DFT results

antipolar orthorhombic (Pbca) ZrO2 with Gd on 12.5% of the cation sites and compensating vacancies on 3.12% of the O sites, clamped to the polar phase's (001) plane at +2% biaxial strain, in its own lowest orientation, one quasi-random Zr28Gd4O62 cell by r²SCAN+rVV10 => effective coordination number of Gd 6.7, mean bond length of Gd 2.334 Å, effective coordination number of Zr 6.5, mean bond length of Zr 2.153 Å, effective coordination number of O 3.3, mean bond length of O 2.165 Å